Task: estimate the DFT-HSE06 result for Al-site Mo near the a-Al2O3/a-InGa3Zn2O8 interface (0.0 Å into the amorphous InGa3Zn2O8 from interface 1, at a site bonded to 5 O) (remark: one site in one model; this method missed its lab check).
Answer: isotropic HFCC (95Mo) of the atom with the largest spin population, charge state +2 80.1 MHz